{"formula": "rhodium cluster (5 atoms) on SiO2 (α-cristobalite, (101) surface, 4.9 NH2 per nm²)", "case": "energetically preferred flat adsorption geometry", "xc": "r2SCAN+rVV10", "remark": "may include a change of the surface itself; the surface is metastable, as it has a lower form; the flat form isn't level", "shortest Rh-Rh bond length in the cluster [Å]": 2.37, "nearest-neighbour distance to surface N [Å]": 1.96, "Bader net charge on the supported cluster (positive = electron-deficient) [e]": -0.19, "net Hirshfeld spin moment of the cluster [μ_B]": 3.0, "E_adh (vs. isolated cluster at its as-adsorbed geometry, positive if bound) [eV]": 3.21}
{"formula": "6-atom rhodium nucleus on the clean monoclinic ZrO2(-111) surface", "case": "most stable structure that is 3D or stands on the surface", "xc": "r2SCAN+rVV10", "shortest Rh-Rh bond length in the cluster [Å]": 2.45, "nearest-neighbour distance to surface O [Å]": 2.06, "Bader net charge on the supported cluster (positive = electron-deficient) [e]": 0.21, "net Hirshfeld spin moment of the cluster [μ_B]": 3.9, "E_adh (vs. isolated cluster at its as-adsorbed geometry, positive if bound) [eV]": 7.82}